Q: What does r2SCAN meta-GGA give for a neutral N vacancy in ScTiN (space group Pnma) (24-atom cell)?
A: The average outward breathing displacement of the defect's nearest neighbours is 0.064 Å and the max. displacement of host atoms is 0.314 Å.

Task: estimate the PBEsol+DMFT result for a (100)-oriented CaRhBi2 surface (space group P4/nmm) (film 9.0 angstroms in thickness).
Answer: calculated electronic band gap 0.00 eV

Q: What does SOGGA give for a neutral Pt-on-Fe antisite defect in FePt4Ni3 (space group I4/mmm) (32-atom supercell)?
A: The density of electronic states g(E) within roughly 0.4 eV on either side of the Fermi level is 1.286 states/eV per atom, the spin polarisation of the electronic states near the Fermi level is -31.39 %, the total spin moment per cell is 23.32 μB and the largest atomic spin magnetic moment is 3.123 μB.

Task: estimate the HSE06 hybrid DFT result for a (001) film of ZrAg4 (about 14 Å thick ({110} on the underlying cubic axes), with Au for the outermost Ag).
Answer: calculated electronic band gap 0.00 eV

Q: What does HISS give for a slab cut parallel to the (10-10) plane of YPt2Sn (~12 Å thick, outermost Pt replaced by Ni)?
A: The density of electronic states g(E) within roughly 0.2 eV on either side of the Fermi level is 0.277 states/eV per atom.

Q: What does GGA-PBEsol give for Pb2Cd2S3Te (space group Cm)?
A: The lowest ω_opt(Γ) (< 0 if imaginary) is 42.55 1/cm.

Q: What does PET-OMat-S (machine-learned potential) give for neutral interstitial C in Ta3MoC2 (space group P3m1) (relative to the pure elements, supercell of 24 atoms)?
A: The E_f is -0.13 eV.

Task: estimate the GGA-PBEsol result for a (110)-oriented FePd3Cu surface (space group Cmcm) (film 7.6 angstroms in thickness) (remark: doubtful).
Answer: spin polarisation of the electronic states near the Fermi level -50.89 %

Task: estimate the HISS result for RhIr2Te6 (space group C2/m).
Answer: calculated electronic band gap 0.00 eV

Q: What does DFT-LDA give for a substitutional P impurity at the Ge site (site 2 of 3) in ordered Sn0.4Ge0.6 (space group C2/m) (substitution level 1/18) (remark: doubtful: it includes the strain energy of another functional's geometry)?
A: The substitution energy is 0.46 eV.

Task: estimate the HSE12 result for a (110)-oriented BaHfWN4 surface (space group P21/m) (film 7.9 angstroms in thickness).
Answer: conduction band minimum below the vacuum level 1.34 eV

Task: estimate the AM05 result for neutral interstitial B in Al2BAs3 (space group Imm2) (relative to the pure elements, supercell of 30 atoms) (remark: doubtful: it includes the strain energy of another functional's geometry).
Answer: E_f 2.19 eV

Task: estimate the GGA-PBEsol result for a (010)-oriented Bi3AsS3 surface (space group P21/m) (film 4.1 angstroms in thickness).
Answer: surface energy γ 0.28 J m-2

Task: estimate the DFT-LDA result for Ni6SiS2 (space group I4mm).
Answer: density of electronic states g(E) within roughly 0.4 eV on either side of the Fermi level 0.637 states/eV per atom

Task: estimate the GGA-PBEsol result for the (110) face of YbBr2 (ytterbium(II) bromide) (space group Pnnm) (film 9.3 angstroms in thickness).
Answer: surface energy γ 0.21 J m-2

Task: estimate the HSE12s result for a (11-20)-oriented CdGaSbTe surface (space group R3m) (film 8.8 angstroms in thickness).
Answer: calculated electronic band gap 1.74 eV

Q: What does MACE-MPA-0 (machine-learned potential) give for a substitutional Cd impurity at the Au site (site 2 of 2) in Tl2Au4S3 (space group Pmmn) (substitution level 1/16)?
A: The substitution energy is -0.26 eV.

Task: estimate the r2SCAN+SOC result for LaRuSn3 (space group I4mm).
Answer: heat of formation -0.52 eV/atom

Q: What does PET-OMat-S (machine-learned potential) give for Ru2IrRhCo (space group C2/c)?
A: The incompressibility is 262 GPa.

Task: estimate the r2SCAN meta-GGA result for a (110)-oriented Ti2Nb3N5 surface (space group I4/mmm) (film 4.3 angstroms in thickness).
Answer: density of electronic states g(E) within roughly 0.2 eV on either side of the Fermi level 0.559 states/eV per atom

Q: What does HSE06 hybrid DFT give for ordered Sn0.1Si0.9 (space group Cm) (remark: doubtful: the k-points may have missed a band edge, or a crossing of bands)?
A: The calculated max. energy gap near EF is 0.729 eV and the calculated gap between the highest occupied and lowest unoccupied levels is 0.729 eV.

Q: What does SevenNet-l3i5+D3(BJ) (machine-learned potential) give for a 2D form of Li2PdBr6 (space group P-31m) (3 monolayers)?
A: The energy of cleavage is 0.23 J m-2.

Task: estimate the r2SCAN+D3(BJ) result for a sheet of In3Ga3S2Te4 (space group Cm) (3 layers).
Answer: energy of cleavage 0.26 J m-2

Q: What does r2SCAN+SOC give for a substitutional Ta impurity at the Pd site in atokite (Pd3Sn) (substitution level 1/24) (remark: doubtful: it includes the strain energy of another functional's geometry)?
A: The substitution energy is 1.12 eV.

Task: estimate the MACE-MPA-0 (machine-learned potential) result for a neutral vacancy on the Ni sublattice in ZrPtNi4 (space group F-43m) (relative to the pure elements, supercell of 24 atoms).
Answer: E_f 1.35 eV

Q: What does HSE06+D3 give for a sheet of SbAsTe3 (space group C2/m) (1 layer)?
A: The calculated electronic band gap is 0.74 eV.

Q: What does HSE06 hybrid DFT give for a substitutional B impurity at the C site in Zr4CN3 (space group P-1) (substitution level 1/4) (remark: doubtful: it includes the strain energy of another functional's geometry)?
A: The substitution energy is 0.88 eV.

Task: estimate the HSE06 hybrid DFT result for Sc2Ag2CrW3O16 (space group P-4m2).
Answer: heat of formation -2.03 eV/atom

Task: estimate the GGA-PBEsol result for Sc2CoSi2 (space group P4/mbm).
Answer: atomic volume 15.4 Å³/atom

Q: What does HSE03 give for a (100)-oriented Ba4AsBr5 surface (space group Immm) (film 9.7 angstroms in thickness)?
A: The calculated electronic band gap is 1.53 eV.

Q: What does HSE12 give for a (010)-oriented KCl2 surface (space group C2/m) (film 6.5 angstroms in thickness)?
A: The calculated direct band gap is 4.450 eV.

Task: estimate the GGA-PBEsol result for the (11-20) face of KPF6 (potassium hexafluorophosphate) (space group R-3) (film 3.7 angstroms in thickness).
Answer: calculated direct band gap 7.339 eV